Calculated properties

orthorhombic AcAg2BSe4 [I222] was studied in r2SCAN, where its direction-averaged hole mass m_h (harmonic mean) equals 0.363 mₑ.
KBeSb [P-6m2] was studied in r2SCAN, where its direction-averaged hole mass m_h (harmonic mean) equals 0.300 mₑ.
trigonal SrMgCdH6 [P312] was studied in r2SCAN, where its direction-averaged hole mass m_h (harmonic mean) equals 0.671 mₑ and its maximum zone-centre phonon frequency ω_max of the modelled cell equals 1327 1/cm.
KSnH [P21/m] was studied in PBEsol, where its direction-averaged hole mass m_h (harmonic mean) equals 0.342 mₑ, its polycrystalline shear modulus in the Voigt-Reuss-Hill approximation equals 9.88 GPa, its modulus of elasticity (Hill average) equals 24.60 GPa, its VRH Poisson's ratio equals 0.245 and its speed of sound (longitudinal, polycrystalline) equals 2.962 km/s.
Within HISS, triclinic Ca4ZnHg3As4 [P1] is found to have a direction-averaged hole mass m_h (harmonic mean) of 0.409 mₑ and a CaZnAs–CaHgAs mixing energy (C2/m endmembers as reference) of -10.08 meV per atom.
Within r2SCAN, CsSnH2Br [Cm] is found to have a direction-averaged hole mass m_h (harmonic mean) of 0.840 mₑ.
Within PBEsol, tetragonal CsRbNa2Se2 [P4mm] is found to have a direction-averaged hole mass m_h (harmonic mean) of 1.055 mₑ, a polycrystalline shear modulus in the Voigt-Reuss-Hill approximation of 10.16 GPa, a modulus of elasticity (Hill average) of 26.13 GPa, a second-order elastic constant C11 of 37.80 GPa and a second-order elastic constant C12 of 7.30 GPa.
monoclinic Li4AgAu3S4 [C2/m] was studied in rev-vdW-DF2, where its direction-averaged hole mass m_h (harmonic mean) equals 0.413 mₑ.
tetragonal In2Ga3N5 [I-4m2] was studied in HSE06 (remark: doubtful), where its direction-averaged hole mass m_h (harmonic mean) equals 0.346 mₑ.
HgBe3STe3 [Amm2] was studied in vdW-DF2, where its direction-averaged hole mass m_h (harmonic mean) equals 0.180 mₑ.
Ba2RhVO6 [Fm-3m] was studied in TASK (remark: doubtful), where its direction-averaged hole mass m_h (harmonic mean) equals 2.328 mₑ.
Within r2SCAN, triclinic KGaGeSeS3 [P1] is found to have a direction-averaged hole mass m_h (harmonic mean) of 1.943 mₑ, a maximum zone-centre phonon frequency ω_max of the modelled cell of 387.4 1/cm and a KGaGeS4–KGaGeSe4 mixing energy (I-4 endmembers as reference) of 2.851 meV per atom.
Cd4HgZnTe6 [P3m1] was studied in PBEsol (remark: doubtful: the gap is so narrow that the bands may be inverted), where its direction-averaged hole mass m_h (harmonic mean) equals 0.089 mₑ.
Within PBEsol, rhombohedral NaRhSe2 [R-3m] is found to have a direction-averaged hole mass m_h (harmonic mean) of 1.495 mₑ, a polycrystalline shear modulus in the Voigt-Reuss-Hill approximation of 28.10 GPa, a modulus of elasticity (Hill average) of 72.63 GPa, a second-order elastic constant C11 of 130.7 GPa and a second-order elastic constant C12 of 45.24 GPa.
Within r2SCAN, triclinic Mg4Sn3GeP8 [P1] is found to have a direction-averaged hole mass m_h (harmonic mean) of 0.399 mₑ.
monoclinic CsRbH4N2 [Pm] was studied in rMS-RPBEl (remark: doubtful), where its direction-averaged hole mass m_h (harmonic mean) equals 1.896 mₑ.